Simulation summary

With r2SCAN, we obtain for K2RhH2F8 (P21/c) a principal component of the electric field gradient at the hydrogen site of 2.83 ×10²¹ V/m², a η of the EFG at H of 0.02, a H quadrupolar coupling magnitude of 0.196 MHz and a highest NQR transition frequency for H of 0.148 MHz.

Calculations on Na₂FeN₂ (Ibam, orthorhombic) with r2SCAN yield a principal component of the electric field gradient at the sodium site of 1.78 ×10²¹ V/m², a η of the EFG at Na of 0.94, a Na quadrupolar coupling magnitude of 4.48 MHz, a highest NQR transition frequency for Na of 2.54 MHz, a principal component of the electric field gradient at the iron site of 1.57 ×10²¹ V/m² and a η of the EFG at Fe of 0.79.